LDA gives PdAu3 (space group I4/mmm) (compare: elements) a theoretical LDA band gap of 0.00 eV. r2SCAN predicts that Fe6CoSi (space group No. 166) has an enthalpy of formation of -0.16 eV per atom.